Simulation summary

Calculations on a stack of two identically oriented MoSe₂ monolayers with an interlayer registry halfway between AbA BcB and AbA CaC (anion sites in capitals, lowest plane first, at a biaxial strain of +4%) with optB86b-vdW (remark: not checked against measurements; sensitive to the choice of valence shells) yield a ΔE relative to AbA BcB stacking of 20.18 meV per unit cell and a spacing of the atomic planes bounding the van der Waals gap of 3.213 Å.
Calculations on an In atom (bonded to 5 O; 2.51 Å from the defect) at interstitial H (charge -1; as a hydroxyl; nearest metals In at 2.5 Å, Zn at 2.5 Å, In at 2.8 Å, Ga at 2.9 Å and In at 3.0 Å) in low-density amorphous InGaZnO₄ (4.75 g/cm³) with r²SCAN (remark: not checked against measurements; a learned potential made the glass; metals trap two of the electrons, and in HSE06 such forms are almost never as stable as charge +1; without the cell's charged background, about 0.2 eV higher per unit of positive charge; with the core hole its sign may differ) yield an In 1s binding energy shift in the initial-state approximation, relative to the In mean in the pristine film of -0.12 eV and an initial-state chemical shift of the In 1s XPS binding energy from the same atom's defect-free value of -0.06 eV.
With r²SCAN, we obtain for the Si_{Hf}–Oᵢ complex in monoclinic HfO₂ in P2₁/c (charge +1, at a 3-fold site of O, C1 symmetry, local vibrational mode: the only one, mainly a stretch of O-O) (remark: its lab check passed, but had no case like this) a vibrational frequency in the harmonic approximation of 1056 cm-1, a harmonic frequency ω with the defect oxygen atom labeled as ¹⁸O instead of ¹⁶O of 1027 cm-1 and a localized-mode frequency in the harmonic approximation with an O at 1.35 Å from the defect's O labeled as ¹⁸O rather than ¹⁶O of 1027 cm-1.
Calculations on the reaction SnCl2(g) → SnCl2* (addition to dangling bonds; the Sn atom bridges the two sites) at two bonded surface atoms (bare Si and bare Si) on Si(110) surface with all other surface sites capped by H (1.25 nm² supercell) with RPBE//r²SCAN+rVV10 (remark: not checked against measurements; one of the step's bonds has already formed) yield an E_ads before reaction (negative = bound) of -0.31 eV.
With r²SCAN+rVV10//rev-vdW-DF2, we obtain for the reaction Ir(Me-amd)(CO)2* → Ir(CO)2* + Me-amd* on Al/Ir-terminated IrAl(110) (Me-amd: N,N'-dimethylacetamidinate) (remark: this method puts whole depositions too far uphill) a reaction energy for separately adsorbed reactants and products of -0.43 eV.
With optB88-vdW//r²SCAN+rVV10, we obtain for the reaction O-H* + Ru(EtCp)(NC4H4) → O-Ru(EtCp)* + pyrrole (Ru(EtCp)(NC4H4) = (ethylcyclopentadienyl)(pyrrolyl)ruthenium) on amorphous Al2O3 with 7.2 OH per nm² (1.11 nm² cell) (remark: r2SCAN+rVV10 missed its lab check on barriers; a lower path may exist; one patch of a glass that a learned potential made; the slab has a lower form) a barrier height measured from the adsorbed state of 1.71 eV and a saddle-point energy relative to the isolated reactants of -0.47 eV.
Calculations on the gas-phase reaction Y(OMe)3 + NH3 → Y(NH2)(OMe)2 + MeOH with transition-state theory on ωB97M-V (remark: not checked against measurements; the saddle lies below the separated products; the reactants first form a complex; the barrier from the reactants' complex may be much higher) yield a lg(k′/s⁻¹) at 200 °C and 100 Pa coreactant partial pressure, pseudo-first-order of -1.8, a lg(k′/s⁻¹) at 300 °C and 100 Pa coreactant partial pressure, pseudo-first-order of -0.3 and a lg(k′/s⁻¹) at 400 °C and 100 Pa coreactant partial pressure, pseudo-first-order of 0.8.
Calculations on an O atom (bonded to 2 In and 1 Ga; 3.51 Å from the defect) at an O vacancy holding two H (charge +2; as one H on metal and a hydroxyl; the missing O was bonded to 2 In, 1 Ga and 1 Zn; nearest metals In at 1.6 Å, Ga at 2.4 Å, In at 2.5 Å, Zn at 2.8 Å and In at 3.7 Å) in amorphous mixed oxide of indium, gallium and zinc in the atomic proportions 4:1:1 with r²SCAN (remark: such values missed their lab check; a learned potential made the glass) yield a NQCC C_Q for ¹⁷O of 4.99 MHz and an electric field gradient asymmetry parameter of 0.23.